Computed values

Mn transport along the Σ11 (113)/[1-10] symmetric tilt grain boundary in face-centred cubic Cu | RPBE (remark: the same calculation in r2SCAN missed its lab check) | solute segregation energy from the preferred site in bulk copper (negative for binding): -0.07 eV